[r²SCAN+rVV10] β-Si3N4(0001) with 6.0 NH2 and 6.0 NH per nm², band of the antisymmetric N-H stretch of weakly hydrogen-bonded NH2 bonded to Si (one mode per cell) at the reacting site after the step N-H* + SiMe2(NMe2)2 → N-SiMe(NMe2)2* + CH4, 1.5 nm² cell (remark: not checked against measurements; the product may have lower forms): absolute IR intensity A per cell (E-field perpendicular to the surface) = 19 km/mol
[transition-state theory on HSE06-D3(BJ)//r²SCAN+rVV10] alpha-cristobalite SiO2 (101) surface, single silanol coverage 4.9 /nm², reaction O-Hf(C5H5)(NMe2)2* + O3 → O-Hf(C5H5)(NMe2)(NMeCH2-OOOH)* (oxidant's insertion; following O-H* + HfCp(NMe2)3 → O-Hf(C5H5)(NMe2)2* + HNMe2; the grafted Hf is bonded to one O of the surface), 1.63 nm² cell (remark: not checked against measurements; a barrierless path may exist; a higher saddle may lie on the way; a lower path may exist; an electron probably moves on adsorption; its electronic state is in doubt; one determinant describes ozone poorly; the surface has already gained unpaired spins): common logarithm of the rate constant in s⁻¹ for the adsorbed reactant to cross the barrier at 100 °C = 6.1, common logarithm of the rate constant in s⁻¹ for the adsorbed reactant to cross the barrier at 200 °C = 7.3, common logarithm of the rate constant in s⁻¹ for the adsorbed reactant to cross the barrier at 300 °C = 8.1, common logarithm of the rate constant in s⁻¹ for the adsorbed reactant to cross the barrier at 400 °C = 8.6
[DFT-HSE06] ZnO (zinc oxide), Bi atom occupying a Zn lattice site (Bi_Zn), in its lowest form at each charge (remark: not checked against measurements): V_rel (q = +2, E_F = VBM) = 17.3 Å^3, relaxation volume in charge state +2 with the Fermi level at the conduction band minimum = 22.5 Å^3, dE_f/dε_∥ ((001) biaxial strain, tension positive, charge state +2, E_F = E_VBM) = -217 meV/%, rate of change of formation energy with axial tensile strain, stress applied along [100] only, charge +2, electron chemical potential at the valence band maximum = -61 meV/%
[HISS] alpha-aluminum oxide (space group R-3c), interstitial Co (Co_i), net spin 2 μB at charge +1 and 1 μB at charge 0 (remark: one charge is never the lowest (negative U)): generalised configuration coordinate offset ΔQ between the +1 and 0 charge states = 4.72 amu^½ Å, largest atom displacement on changing charge state, +1/0 = 0.51 angstrom
[PBEsol + Boltzmann transport with a constant mean free path] Zr2Au (space group I4/mmm), r2SCAN structure (remark: not checked against measurements; the lattice has imaginary phonons at 295 K in one or more functionals): Δρ_⊥/ρ_0 (orbital, averaged over three axes, Bλ = 100 T·nm) = 1.1 %, Δρ_⊥/ρ_0 (orbital, averaged over three axes, Bλ = 1000 T·nm) = 37 %, longitudinal orbital magnetoresistance Δρ/ρ at Bℓ = 100 T nm, averaged over three axes = 0.70 %, longitudinal orbital magnetoresistance Δρ/ρ at Bℓ = 1000 T nm, averaged over three axes = 16 %
[r²SCAN+rVV10] freestanding Hf0.5Zr0.5O2 membrane with (001) faces and 6 cation layers, derived from the polar oIII polymorph (Pca2_1), polar axis c, Hf and Zr in alternate planes, 1×2 cell, with 2 × (OH⁻ added on the positive face and H⁺ added on the negative face), doped with 2 N for O and 1 O vacancy per 53 Å² cell, dopants in the outermost cation layer at the polarization's negative face (remark: this method missed its lab check; includes a lasting rearrangement of the host; includes the doped film's leaving its phase with the dopants in the middle): segregation energy (mid-slab reference, negative values favourable) = -0.733 eV per N
[LAK on r²SCAN geometries] a-InGaZnO4 (cooling rate 270 K/ps), O atom (bonded to 2 In and 2 Ga at 1.90 to 2.30 Å), defect-free, quenched sample 5 (remark: such values missed their lab check; a learned potential made the glass): NQCC C_Q for ¹⁷O = -1.13 MHz
[ωB97M-V/C-PCM//B3LYP-D4] hydrolysis of the Ge–H bond in the germanium cluster model GeH(GeH3)2–H in aqueous solution, 1 further explicit water, in pure water, direct path with no adduct (remark: this method missed its lab check): G_rel of the reactant complex (RC) at 25 °C, with the infinitely separated reactants set to zero = 30.8 kJ/mol, ΔG‡ vs. separated reactants (Ge–O formation, Ge–H cleavage, H transfer, 25 °C) = 214.6 kJ/mol, ΔG(separated reactants → product complex) at 25 °C = 31.9 kJ/mol
[DFT-HSE06] 2H-tungsten diselenide, interstitial K (K_i), with the pure elements as reservoirs (remark: a lower state may be missing; not checked against measurements): formation energy with the Fermi level at midgap = 1.52 eV, stable charge state q at midgap E_F = 1 e, defect formation energy at the valence band maximum (q = +1) = 0.76 eV
[LAK on r²SCAN geometries] amorphous In-Ga-Zn oxide (In:Ga:Zn = 3:1:1), O atom (bonded to 2 In, 1 Ga and 1 Zn; to 1 In, 1 Ga and 1 Zn without the defect; 2.74 Å from the defect) at an O vacancy (charge 0; the missing O was bonded to 2 In, 1 Ga and 1 Zn; nearest metals In at 1.4 Å, Ga at 1.7 Å, Zn at 2.5 Å, In at 2.5 Å and In at 3.7 Å) (remark: such values missed their lab check; a learned potential made the glass; the sign means little, as η is near 1): NQCC C_Q for ¹⁷O = 3.70 MHz
[DLPNO-CCSD(T)/CBS//B3LYP-D4 plus ωB97M-V/SMD solvation with no outer waters] aqueous complexation reaction Au(H2O)2⁺ + C2H4NO2⁻ = Au(C2H4NO2)(H2O)⁰ + H2O, ligand, in any protonation state: glycinate (remark: the same calculation in ωB97M-V/SMD missed its lab check; the method's mean absolute error on like measurements is 9.5 log units): log10 of the stability constant at 25 °C = 17.6
[DFT-HSE06] baddeleyite-type hafnia, W atom occupying a Hf lattice site (W_Hf): shortest W–O separation, defect charge +2 = 1.85 angstrom, displacement of W from the lattice site in charge state +2 = 0.03 angstrom, shortest W–O separation, defect charge +1 = 1.91 angstrom, displacement of W from the lattice site in charge state +1 = 0.05 angstrom, shortest W–O separation, defect charge 0 = 2.01 angstrom, displacement of W from the lattice site in charge state 0 = 0.04 angstrom
[LAK on r²SCAN geometries] a-In–Ga–Zn–O with cation ratio In:Ga:Zn = 5:1:3, In atom (bonded to 5 O and 1 H; to 6 O without the defect; 2.06 Å from the defect) at an O vacancy holding one H (charge +1; as H on metal; the missing O was bonded to 2 In and 1 Zn; nearest metals In at 2.1 Å, In at 2.1 Å, Zn at 2.2 Å, In at 3.2 Å and Zn at 3.2 Å) (remark: such values missed their lab check, which had only other elements; a learned potential made the glass): ¹¹⁵In quadrupole coupling C_Q (eQV_zz/h) = -135 MHz
[HISS] single oxygen vacancy with an added NH unit near the amorphous HfO2/amorphous InGaZn4O7 heterointerface, 0.6 Å into the amorphous InGaZn4O7 from interface 1 (remark: one site in one model; the passivant doesn't stay bonded at the defect; the same calculation in HSE06 missed its lab check): trap energy E_T − E_V for the +3/0 transition, with respect to the a-InGaZn4O7 valence band = 1.97 eV
[harmonic transition-state theory on RPBE//rev-vdW-DF2] the reaction Mo(OH)F4* + H* → MoF4* + H2O* on Mo(110) (remark: a lower path, on which other bonds change too, may exist): log10 of the forward rate constant in site⁻¹ s⁻¹ at 200 °C and unit coverages = -4.8, log10 of the forward rate constant in site⁻¹ s⁻¹ at 300 °C and unit coverages = -1.6, log10 of the forward rate constant in site⁻¹ s⁻¹ at 400 °C and unit coverages = 0.7
[PBEsol ΔSCF on r²SCAN geometries] Si2N2O (disilicon dinitride oxide) (space group Cmc21), F-P pair (F_O–P_Si), charge -2, atom: F with 1 Si at 1.59 Å, part of the defect (remark: such values missed their lab check, which had only other elements): ΔE_B(F 1s) relative to F_O (q = +1) = -4.10 eV
[DFT-HSE06] C vacancy near the interface of SiO2 on 4H-SiC(11-20), 6.8 Å into the 4H-SiC from interface 2, at a site bonded to 4 Si (remark: one site in one model; this method missed its lab check): A_iso(29Si) of the atom with the highest spin population, q = -1 = -344.1 MHz
[a mean-field microkinetic model on rev-vdW-DF2 (worse than guessing on published processes)] thermal ALD cycle [RhCl(CO)2]2/purge/(CH3)3CNH2/purge for Rh growth on Rh(111), doses: 10 Pa for 2 s then 100 Pa for 10 s, with 5 s purges (remark: this model missed its lab check; the model has no sink for the precursor's carbon, so any that stays limits growth; by-products leave only because the model's crowding weakens their binding; unlimited, CVD-like growth from an endless supply of gas): net Rh GPC at 300 °C = 4.8 atoms/nm²
[DFT-PBEsol] Ta diffusion in fcc Cu (bulk) (remark: the same calculation in r2SCAN missed its lab check): Arrhenius activation energy for diffusion, including any point-defect formation term = 1.97 eV
[PBE0-D3(BJ)] gaseous Pt(acac)2, acac: acetylacetonate: permanent electric dipole moment = 0.01 D, orbital energy of the HOMO, ε_HOMO = -5.95 eV, calculated E_LUMO − E_HOMO = 4.65 eV, zero-point vibrational energy = 598.5 kJ/mol, standard molar entropy at 298 K = 539 J/(mol K)
[a collision-limit estimate on PBE0-D3(BJ)] gas-phase reaction WCl(NH2)5 → WCl(NH2)4 + NH2 (remark: not checked against measurements): log10 of the upper limit to the high-pressure-limit rate constant (s⁻¹) at 200 °C = -1.7, log10 of the upper limit to the high-pressure-limit rate constant (s⁻¹) at 300 °C = 2.0, log10 of the upper limit to the high-pressure-limit rate constant (s⁻¹) at 400 °C = 4.6
[DFT-HSE06] polar o-HfO2 co-doped on the cation sublattice with Ca (3.12%) and Nb (6.25%), stress-free, one quasi-random Hf29Nb2CaO64 cell (remark: not checked against measurements): mean electronic dielectric constant = 4.48
[ωB97M-V/SMD//B3LYP-D4] first intermediate along the Si–N bond-breaking pathway for Si(NH2)3-N(SiH3)2 (SiN_x cluster model) + H3PO4 in water, 3 further explicit waters, etchant at 1 mol/L, associative path; at this point: adduct: Si-N WBO (bond to leaving group) = 0.67, intrinsic atomic orbital partial charge on the central silicon atom = 1.71 e, IAO charge on the leaving N = -1.34 e, new-bond Si–O Wiberg index = 0.49
[HSE06 on r²SCAN geometries] a-In–Ga–Zn–O with cation ratio In:Ga:Zn = 2:1:1, Ga atom (bonded to 4 O at 1.83 to 1.88 Å), defect-free, quenched sample 3 (remark: such values missed their lab check; a learned potential made the glass): C_Q(⁷¹Ga) = -14.3 MHz
[DFT-r2SCAN] Ir (iridium) (space group Fm-3m), substrate-free layer, 3.08 nm thick, parallel to the (100) plane, 16 atomic layers, 300 K, current along [011] (remark: not checked against measurements): ballistic conductance per unit width = 65.6 G₀/nm, conductance per unit cross-section in the ballistic limit = 1.65 ×10¹⁵ S/m², per-area ballistic conductance ratio (G/A)/(G/A)_bulk = 0.822, conductivity relative to bulk at the same constant relaxation time = 0.701
[ωB97M-V/SMD//B3LYP-D4] the aqueous cleavage of the Si-N bond of Si(NH2)3-NHSi(CH3)3 (a cluster model of SiCN) by HF2⁻, 3 further explicit waters, etchant at 1 mol/L, associative path (remark: this method missed its lab check; in ωB97M-V/SMD it lies below a neighboring minimum, so is no barrier from that side): relative free energy of the second transition structure (H transfer) at 25 °C, with the sum of the isolated reactants set to zero = 19.4 kJ/mol
[optB88-vdW//rev-vdW-DF2] reaction Ti(N(CH3)2)3(NH2)(Cp)* → Ti(N(CH3)2)3(Cp)* + NH2* on N/Ti-terminated TiN(100) (remark: this method puts whole depositions too far uphill): energy change of the surface reaction, each species adsorbed on its own = 0.40 eV
[HSE06 ΔSCF on r²SCAN+rVV10 geometries] gaseous methoxo(methyl)bis(methylcyclopentadienyl)zirconium (Zr(MeCp)2Me(OMe)), C atom (bonded to 3 H and O), isolated molecule (remark: its lab check passed, but lacked some of these elements): E_B(C 1s) (E_vac = 0, calibrated to one experimental line) = 291.68 eV, C 1s binding energy shift relative to C bonded to 4 H in gas-phase CH4 = 0.84 eV
[transition-state theory on r²SCAN+rVV10] bare tungsten(110), reaction SiH(NMe2)3 → Si(NMe2)3* + H* (SiH(NMe2)3 = tris(dimethylamino)silane) at a full inhibitor layer of (dimethylamino)trimethylsilane (bound by SiMe3(NMe2) → SiC5H14N* + ½ H2; 2.0 per nm²), 1.48 nm² cell, gas at 10 Pa (remark: not checked against measurements; a product has no bond to the surface, and might desorb; from a constrained structure, not a true saddle; other bonds change too; with estimated vibrations): log10(net TOF / s⁻¹) at 150 °C, without competing reactions = -16.1, log10(net TOF / s⁻¹) at 250 °C, without competing reactions = -13.8, log10(net TOF / s⁻¹) at 350 °C, without competing reactions = -12.2
[PBEsol ΔSCF on r²SCAN geometries] m-phase HfO2(010) film between TiN(001) contacts, O atom (bonded to 1 Hf at 1.93 Å, 1 Ti at 2.00 Å and 1 La at 2.18 Å; bonded to the added La; 1.9 Å into the monoclinic HfO2(010) from the electrode's outer plane) at La on Hf's site (2.8 Å into the monoclinic HfO2(010) from the electrode's outer plane) in a stack (remark: atoms' shifts narrowly missed their lab check; one small model of the interface; the stack has a lower, rebuilt form): E_B(O 1s, with defect) − E_B(O 1s, same atom without defect) = -0.65 eV, contribution of initial-state effects to the oxygen 1s XPS shift compared with the same atom without the defect = -0.55 eV, ΔE_B^final(O 1s), screening term only, vs. the same atom without the defect = -0.10 eV
[dielectric-dependent range-separated hybrid r²SCAN] N_Si point defect in suspended monolayer WSi2N4 (remark: such values missed their lab check): ε(0/-1) − E_v = 1.23 eV, E_c − ε(0/-1) = 2.03 eV, position of the 0/-1 defect transition level relative to E_vac = -4.56 eV
[PBEsol on r²SCAN geometries] additional zinc atom in the amorphous ZrO2 matrix, charge 0, mean over cells' lowest sites (remark: not checked against measurements; a learned potential made the glass; charge or spin leaves the guest in some cells): insertion energy relative to bulk Zn = 1.37 eV, solution energy relative to an isolated Zn atom = -0.21 eV